Simulation summary

- SSeSn2 [Pmm2, orthorhombic], -1.5% strain along [010], no Poisson relaxation: DFT-PBE elastic strain energy 2.424 meV per atom, uniaxial stress (+ tensile, − compressive) -1.994 GPa
- AgRe2 [Cmmm, orthorhombic]: DFT-PBE (remark: without LO-TO splitting) highest-frequency Γ mode without LO–TO splitting 201 cm-1
- Sc2Ge2Te5 [P-3m1]: GW (G₀W₀@PBE) calculated electronic band gap 1.00 eV
- Fe2Ni4PdPt [Pmm2, orthorhombic]: DFT-PBEsol density of states within about 0.2 eV of the Fermi energy 0.822 states/eV per atom, spin polarization near the Fermi level -61.17 %, maximum spin magnetic moment on a single atom 3.000 Bohr magnetons